{"formula": "monoclinic LaP₇", "sg": "P2₁/c, No. 14", "xc": "HSE06 hybrid DFT", "calculated energy band gap [eV]": 1.44}
{"formula": "monoclinic K₄Ge(P₂S₆)₂", "sg": "C2/c, No. 15", "xc": "r²SCAN+rVV10", "electron density-of-states effective mass [m_0]": 3.4, "effective density of states in the conduction band at 300 K [per cm³]": 1.6e+20, "energy distance from the lowest conduction band to the next [eV]": 0.00, "hole effective mass m_p* [m_0]": 3.3, "hole DOS mass m_dh [m_0]": 4.6, "valence-band effective DOS at 300 K [per cm³]": 2.5e+20}
{"formula": "monoclinic Na₂ZrSiO₅", "sg": "P2₁/c, No. 14", "xc": "r2SCAN meta-GGA", "electron density-of-states effective mass [m_0]": 0.71, "effective density of states in the conduction band at 300 K [per cm³]": 1.5e+19, "energy distance from the lowest conduction band to the next [eV]": 0.11, "hole effective mass m_p* [m_0]": 1.7, "hole DOS mass m_dh [m_0]": 7.1, "valence-band effective DOS at 300 K [per cm³]": 4.8e+20}
{"formula": "TiPd2Zn", "sg": "I4/mmm", "xc": "r2SCAN meta-GGA", "E_form [eV/atom]": -0.63}